At the r²SCAN+rVV10 level, LiGa2AlAs2Te2 [Pmc2_1] shows a shear modulus μ of 19 GPa and a modulus of elasticity of 49 GPa. According to r2SCAN meta-GGA, SrMg5 [P6/mmm] has a shear modulus μ of 22 GPa and a modulus of elasticity of 54 GPa. According to r²SCAN+U, MnF2 [Pca21] has a shear modulus μ of 39 GPa and a modulus of elasticity of 103 GPa. When MnF2 (rutile, P42/mnm) is measured, the shear modulus is 29.99 GPa (293 K, Hill average of single-crystal constants, pulse ultrasonic). At the r2SCAN meta-GGA level, Ca2Mg2Cu6Zn9 [R-3m] shows a shear modulus μ of 43 GPa and a modulus of elasticity of 111 GPa.